We ran r²SCAN on the (010) face of SnGeSiN₄ (#11) (7.9 Å thick) and found that its surface formation energy is 2.01 J/m2.

We ran LDA on the (001) face of Nb₂TaC₃ (#139) (13.4 Å thick) (remark: doubtful: it includes the strain energy of another functional's geometry) and found that its surface formation energy is 1.80 J/m2.

We ran PBEsol on the (100) face of Si₅C₂Ge₃ (#119) (5.4 Å thick) and found that its surface formation energy is 1.25 J/m2.

When the (11-20) surface of In2PSb (R3m) (6.7 Å film) is calculated with LDA, the surface formation energy is 0.63 J/m2.

When the (001) surface of CdO (P42/mnm) (3.6 Å film) is calculated with r2SCAN+rVV10, the surface formation energy is 1.14 J/m2. In experiments on CdO (Fm-3m), the mean surface energy is 0.5 J/m² (rough surface enthalpy from heat of dissolution of powder, heat of solution calorimetry).

We ran r²SCAN on the (112̄0) face of AlB2-type ZrB₂ (4.7 Å thick) (remark: doubtful: it includes the strain energy of another functional's geometry) and found that its surface formation energy is 3.39 J/m2.

When the (112̄0) face of ZnMgO₂ (#156) (8.2 Å thick) is calculated with PBE (remark: doubtful: it includes the strain energy of another functional's geometry), the surface formation energy is 1.33 J/m2.

We ran LDA on the (112̄0) face of WHfCN (#156) (4.5 Å thick) (remark: doubtful: it includes the strain energy of another functional's geometry) and found that its surface formation energy is 3.45 J/m2.

When the (110) face of cubic Mg₂Si (11.2 Å thick) is calculated with BLYP (remark: doubtful: it includes the strain energy of another functional's geometry), the surface formation energy is 0.62 J/m2.

When the (111) face of fcc Pd (17.9 Å thick) is calculated with PBEsol, the surface formation energy is 1.78 J/m2. Experiment gives Pd (fcc, Fm-3m) a mean surface energy of 2.1 J/m².

We ran PET-MAD-S 1.6+D3(BJ) (machine-learned potential) on the (0001) surface of MoSn2 (P6222) (7.4 Å film) and found that its surface formation energy is 1.47 J/m2.

When the (100) face of MoWTa (#42) (6.4 Å thick) is calculated with PET-OMAD-S (machine-learned potential), the surface formation energy is 3.66 J/m2.

We ran MACE-MPA-0 (machine-learned potential) on the (001) face of NiCoGeSi (#11) (17.5 Å thick) and found that its surface formation energy is 1.38 J/m2.

When the (110) face of CuAg (#129) (7.9 Å thick) is calculated with PET-OMAD-S (machine-learned potential), the surface formation energy is 1.34 J/m2.

We ran PBE on the (101) face of L10 PtPd (6.7 Å thick) (remark: doubtful: it includes the strain energy of another functional's geometry) and found that its surface formation energy is 1.38 J/m2.

When the (010) face of HgP₄ (#14) (15.6 Å thick) is calculated with LAK (remark: doubtful: it includes the strain energy of another functional's geometry), the surface formation energy is 0.84 J/m2.

We ran r²SCAN on the (0001) face of Na3As-type Na₃Sb (14.2 Å thick) (remark: doubtful: it includes the strain energy of another functional's geometry) and found that its surface formation energy is 0.29 J/m2.

We ran PBE+D3(BJ) on the (100) surface of AgAl3 (C2/m) (9.6 Å film) (remark: doubtful: it includes the strain energy of another functional's geometry) and found that its surface formation energy is 1.03 J/m2.

We ran r²SCAN on the (11-20) surface of Zn2SSe (P3m1) (9.9 Å film) and found that its surface formation energy is 0.43 J/m2.

We ran BLYP on the (010) face of baddeleyite-type TaNO (7.5 Å thick) (remark: doubtful: it includes the strain energy of another functional's geometry) and found that its surface formation energy is 2.85 J/m2.

We ran PBE on the (001) face of anatase-type ZrO₂ (10.8 Å thick) and found that its surface formation energy is 1.09 J/m2. Measurements on ZrO2 (amorphous) find a mean surface energy of 0.7 J/m² (surface enthalpy, derived from calorimetric data).

We ran PET-MAD-S 1.6 (machine-learned potential) on the (010) surface of Nb2AsP (Imm2) (5.1 Å film) and found that its surface formation energy is 2.59 J/m2.

When the (100) face of CuSr₂O₃ (#71) (7.1 Å thick) is calculated with PET-OMat-S (machine-learned potential), the surface formation energy is 1.14 J/m2.

We ran SevenNet-l3i5 (machine-learned potential) on the (010) face of CoAs₂ (#14) (5.8 Å thick) and found that its surface formation energy is 1.06 J/m2.